Computed values

Task: estimate the PBEsol result for Ti3MoAl2 in Cmmm (-1.5% isotropic strain within the (100) plane).
Answer: electronic density of states near the Fermi level (within about 0.4 eV) 0.625 states/eV per atom, energy difference ΔE with respect to the unstrained lattice 7.150 meV per atom and average in-plane stress (σ_xx + σ_yy)/2 (tensile > 0) -4.652 GPa

Q: What does LDA+U give for GdCoIn5 in P4/mmm?
A: The electronic density of states near the Fermi level (within about 0.2 eV) is 0.347 states/eV per atom, the spin polarisation of the electronic states near the Fermi level is -1.51 % and the maximum atom-resolved spin moment is 6.939 Bohr magnetons.

Task: estimate the SevenNet-l3i5 (machine-learned potential) result for Si2SO3 in P1 (P1 order with 42% unlike pairs).
Answer: average volume per atom 17.2 Å3/atom

Task: estimate the HSE06 result for LuNi2 in Fd-3m (in the ScNi2 lattice).
Answer: net magnetization 0.02 μB/atom

Task: estimate the r2SCAN result for TaWMo2C4 in P3m1 (-1% isotropic strain within the (0001) plane).
Answer: average volume per atom 10.5 Å3/atom

Task: estimate the r²SCAN+rVV10 result for ordered GeS0.4Se1.6 in C2/m (in the Sn5S2Se8 lattice).
Answer: average nearest-neighbour interatomic distance 2.561 Å and average distance from the Ge site to its 6 nearest neighbors 2.612 Å

Task: estimate the HSE06+D3 result for AlGaS2Se in Cmc21 (remark: doubtful).
Answer: average electron effective mass 0.41 m_0

Q: What does PBEsol+DMFT give for Mn2Fe3Al in P4/mmm?
A: The maximum long-time d-shell magnetic moment in the paramagnetic phase is 1.917 Bohr magnetons and the maximum equal-time d-shell moment is 2.638 Bohr magnetons.